Calculated properties

At the LDA level, ScBiSe₂Cl₂ (space group Cm) (remark: doubtful: it includes the strain energy of another functional's geometry) shows a mixing energy relative to BiSeCl and ScSeCl in the P63mc structure of -14.10 meV per atom.